{"compound": "Co3Ni3Sn4S4", "space_group": "Cm, no. 8", "method": "DFT (PBEsol)", "average nearest-neighbor distance around S (CN = 3) [Å]": 2.153}
{"compound": "WMo3S2Te6", "space_group": "Pm, no. 6", "method": "rev-vdW-DF2", "average nearest-neighbor distance around S (CN = 3) [Å]": 2.428}
{"compound": "W2Se3S", "space_group": "Cm, no. 8", "method": "PBE+D3(BJ)", "average nearest-neighbor distance around S (CN = 3) [Å]": 2.411, "average nearest-neighbor distance around Se (CN = 3) [Å]": 2.535}
{"compound": "Pb2Zr2Se5S", "space_group": "Pm, no. 6", "method": "rev-vdW-DF2", "average nearest-neighbor distance around S (CN = 3) [Å]": 2.574, "average nearest-neighbor distance around Se (CN = 3) [Å]": 2.750}